First-principles data

Q: What does r²SCAN give for neutral Hf on the Fe site (HfFe) in rhombohedral Hf$_2$Mn$_3$Fe (#166) (periodic cell with 24 atoms)?
A: The mean outward shift of the defect site's first shell of neighbours is 0.083 Å and the largest shift of a host atom is 0.085 Å.

Task: estimate the r²SCAN result for a neutral B vacancy defect (VB) (5-fold site) in tetragonal YTaCo$_4$B$_4$ (#123) (periodic cell with 40 atoms).
Answer: mean outward shift of the defect site's first shell of neighbours 0.009 Å and largest shift of a host atom 0.073 Å

Q: What does r²SCAN give for a neutral P vacancy defect (VP) (3-fold site) in tetragonal Ca$_2$Ni$_3$P$_4$ (#115) (periodic cell with 36 atoms)?
A: The mean outward shift of the defect site's first shell of neighbours is 0.231 Å and the largest shift of a host atom is 0.357 Å.

Task: estimate the r²SCAN result for a neutral La vacancy defect (VLa) in cubic MgLa$_3$O (#221) (periodic cell with 40 atoms).
Answer: mean outward shift of the defect site's first shell of neighbours 0.052 Å and largest shift of a host atom 0.129 Å

Q: What does GGA-PBEsol give for neutral Al on the Ga site (AlGa) in tetragonal In$_3$Ga$_2$Al$_2$As$_7$ (#119) (periodic cell with 28 atoms)?
A: The mean outward shift of the defect site's first shell of neighbours is -0.001 Å and the largest shift of a host atom is 0.003 Å.

Q: What does r²SCAN give for a neutral Mg vacancy defect (VMg) in tetragonal ordered Mg$_{0.25}$Cd$_{0.25}$Zn$_{0.5}$O (#111) (periodic cell with 32 atoms)?
A: The mean outward shift of the defect site's first shell of neighbours is 0.266 Å and the largest shift of a host atom is 0.310 Å.

Task: estimate the r²SCAN result for neutral Ti on the Ru site (TiRu) (site 2 of 2) in tetragonal Ti$_3$Ru$_2$ (#123) (periodic cell with 40 atoms).
Answer: mean outward shift of the defect site's first shell of neighbours 0.041 Å and largest shift of a host atom 0.079 Å

Task: estimate the r²SCAN+D3(BJ) result for S(Mo)× in WTiMo2S8 (Imm2) (24-atom cell).
Answer: mean outward shift of the defect site's first shell of neighbours 0.046 Å and largest shift of a host atom 0.101 Å

Q: What does r²SCAN give for a neutral N vacancy defect (VN) (site 2 of 3) in monoclinic InAl$_2$N$_3$ (#9) (periodic cell with 36 atoms)?
A: The mean outward shift of the defect site's first shell of neighbours is 0.018 Å and the largest shift of a host atom is 0.316 Å.

Q: What does r²SCAN give for a neutral Sn vacancy in Ag2SnSiTe4 (Fmm2) (32-atom cell)?
A: The mean outward shift of the defect site's first shell of neighbours is -0.136 Å and the largest shift of a host atom is 0.241 Å.

Q: What does r²SCAN give for a neutral Pb vacancy (next to 4 S and 2 Se) in Pb4S3Se (P-1) (32-atom cell)?
A: The mean outward shift of the defect site's first shell of neighbours is 0.127 Å and the largest shift of a host atom is 0.219 Å.

Q: What does GGA-PBEsol give for Fe(Al)× (14-fold site) in NdFe4Al8 (I4/mmm) (26-atom cell)?
A: The mean outward shift of the defect site's first shell of neighbours is -0.035 Å and the largest shift of a host atom is 0.070 Å.

Q: What does r²SCAN give for neutral vanadium on the W site in tetragonal V$_3$W (#123) (periodic cell with 32 atoms)?
A: The mean outward shift of the defect site's first shell of neighbours is -0.016 Å and the largest shift of a host atom is 0.038 Å.

Q: What does r²SCAN give for neutral Mg on the Sn site (MgSn) in tetragonal MgYSn$_2$ (#139) (periodic cell with 36 atoms)?
A: The mean outward shift of the defect site's first shell of neighbours is -0.026 Å and the largest shift of a host atom is 0.119 Å.

Q: What does r²SCAN give for a neutral Ni vacancy (site 1 of 3) in CoPtNi3Al3 (Pm) (24-atom cell)?
A: The mean outward shift of the defect site's first shell of neighbours is -0.027 Å and the largest shift of a host atom is 0.192 Å.

Q: What does r²SCAN give for a neutral In vacancy defect (VIn) (site 5 of 7) in monoclinic ordered In$_{0.875}$Ga$_{0.125}$P$_{0.875}$Sb$_{0.125}$ (#8) (periodic cell with 32 atoms)?
A: The mean outward shift of the defect site's first shell of neighbours is -0.056 Å and the largest shift of a host atom is 0.367 Å.